rev-vdW-DF2 + harmonic transition-state theory gives inward S diffusion at the FM Ni(100) surface (1.8 S atoms/nm², from its most stable site on the surface to that 2.15 to 4.3 Å deep) (remark: not checked against measurements; rough, as the saddle is mainly a motion of other atoms; the saddle leads to a state with a displaced host atom) a common logarithm of the first-order rate constant (s⁻¹) at 200 °C of -30.7, a common logarithm of the first-order rate constant (s⁻¹) at 300 °C of -23.1 and a common logarithm of the first-order rate constant (s⁻¹) at 400 °C of -17.8.

BEEF-vdW + harmonic transition-state theory on rescaled rev-vdW-DF2 geometries and vibrations gives H diffusing outward at the Ru(10-11) surface (the most weakly bound atom of an adsorbed layer of 10.6 H atoms/nm² (7 per cell), with the others left on the surface, from its most stable site 2.15 to 4.3 Å deep to that up to 2.15 Å deep, no tunneling) (remark: not checked against measurements) a common logarithm of the first-order rate constant (s⁻¹) at 200 °C of 4.0, a common logarithm of the first-order rate constant (s⁻¹) at 300 °C of 5.6 and a common logarithm of the first-order rate constant (s⁻¹) at 400 °C of 6.7.